Calculated properties

| Formula | Space group | Theory | Result |
|---|---|---|---|
| triclinic K₂VSeS₂ | P1̄ | r2SCAN+rVV10 | electrons per atom (filled shells, S 3p) 4.8; band centre from the valence band top (filled shells, S 3p) -2.99 eV |
| rhombohedral PaOSeI | R3m | r2SCAN shifted to the HSE06 gap with spin–orbit coupling | refractive index at 589 nm (across c) 3.52; refractive index at 589 nm (along c) 3.22 |
| monoclinic Rb₂K₃TcO₆ | C2/m | HSE06 | calculated least direct gap 2.87 eV; calculated band gap with spin-orbit coupling 2.83 eV |
| tetragonal SrAgIn₅ | P4/mmm | r²SCAN | width of hyperbolic range 0.00 eV; mean interband ε2 from 800 to 2500 nm 48 |
| rhombohedral BaBiO3 | R-3 | HSE06 | calculated band gap 0.8 eV |
| monoclinic Y₂NiCoO₆ | P2₁/c | r2SCAN+U shifted to the HSE06 gap | refractive index at 589 nm (perpendicular to the ab plane) 3.76; refractive index at 589 nm (along a) 4.09; refractive index at 589 nm (along b) 4.62 |
| monoclinic Sc₄BiSb₂Te | P2/m | r2SCAN+rVV10 | volume 26 Å³ per atom |
| monoclinic K₂Ca₂WO₆ | C2/m | r²SCAN | field gradient Vzz (K) -3.90 ×10²¹ V/m²; field gradient's asymmetry (K) 0.21; quadrupole coupling size (K) 5.69 MHz; highest NQR line (K) 2.87 MHz; field gradient Vzz (Ca) 3.15 ×10²¹ V/m²; field gradient's asymmetry (Ca) 0.08 |
| cubic Zr₄Rh₇Ga₆ | Im3̄m | r²SCAN | elastic constant (C11) 252 GPa; elastic constant (C12) 135 GPa; elastic constant (C44) 86.0 GPa |
| monoclinic Rb₃BrClF | P2₁/m | r2SCAN with spin–orbit coupling | valence spin splitting 0.00 meV; valence spin splitting coefficient α 0.00 eV Å; conduction spin splitting 0.00 meV; conduction spin splitting coefficient α 0.00 eV Å |
| Fe2Rh3 | I4/mmm | r²SCAN | colour CIELAB (L*) 81; colour CIELAB (a*) 0.00; colour CIELAB (b*) 0.00; colour CIELAB (C*) 0.00 |
| monoclinic Pd₄Au₃Bi₂ | C2/m | r²SCAN | calculated band gap with spin-orbit coupling 0.00 eV |